Calculated properties

r²SCAN predicts that TiNbW2Al12 [Pmmm] (+1.5% uniaxial strain along [100]) has a lattice constant a of 3.861 Å, a lattice constant b of 7.570 Å, a lattice constant c of 8.382 Å, a density of 5.641 g/cm³, a mean distance to the nearest neighbour of 2.697 Å and a shortest distance from Al to its first shell of neighbours of 2.682 Å.

SG4 gives monoclinic PdHF$_6$ [C2/m] ((001) in-plane biaxial strain of +1.5%) (remark: doubtful: the average over energy may be far from the value at the Fermi level itself, and can even change the other way) a density of states within about 0.2 eV of the Fermi level of 0.765 states/eV per atom.

r²SCAN predicts that cubic GaAgLa$_2$ [Fm-3m] (constrained to the La$_2$AgSi lattice) has a density of states within about 0.2 eV of the Fermi level of 0.900 states/eV per atom, a mean Fermi velocity of 2.670 10⁵ m/s, a shear modulus (Hill average) of 19.43 GPa, a Young's modulus (Hill average) of 52.74 GPa, an elastic constant C11 of 76.97 GPa and an elastic constant C12 of 53.90 GPa.

HSE06 predicts that PdCu2Te6 [P-31m] has a calculated band gap of 0.00 eV.

PBEsol predicts that orthorhombic ZnPdCoCa$_2$ [Imm2] has a magnetic moment of 0.06 μB/atom.

HSE06 predicts that α-GaCuO$_2$ (+1.12% [1-100]/[0001] shear strain) (remark: doubtful) has a hole mass (harmonic mean over directions) of 2.324 m_e.

SevenNet-l3i5 (machine-learned potential) predicts that tetragonal CuIr$_4$Sr$_2$Sb$_3$ [P-4m2] has a volume of 21.2 Å³/atom.

PBEsol gives rhombohedral Zr$_4$N$_3$ [R3m] ((0001) in-plane biaxial strain of -1.6%) (remark: doubtful: the average over energy may be far from the value at the Fermi level itself, and can even change the other way) a density of states within about 0.2 eV of the Fermi level of 0.576 states/eV per atom.

r²SCAN gives trigonal HfMgN$_2$ [P3m1] a formation energy of -1.57 eV/atom.

r²SCAN predicts that Li4SrCS [P-6m2] has a volume of 17.5 Å³/atom.

PBEsol gives NbIrSi [P-62m] a formation energy of -0.81 eV/atom.

HSE06 predicts that monoclinic GaBi$_2$SbTe$_6$ [Pm] (50% unlike-species pairs, Pm ordering) (remark: doubtful: it includes the strain energy of another functional's geometry) has an energy relative to the Pm order with 30% unlike pairs of -5.750 meV/atom.